Calculated properties

With GGA-PBEsol, we obtain for the (001) facet of LaCoO$_{3}$ [Pnma, #62] (10.8 Å slab) a density of states within about 0.2 eV of the Fermi level of 0.636 states/eV per atom, a spin polarisation near the Fermi level of -69.78 % and a largest spin moment on one atom of 1.597 μB.

Calculations on a sheet of TaSnSSe3 [Pm] (4 layers) with rVV10 yield a density of states within about 0.2 eV of the Fermi level of 0.383 states/eV per atom.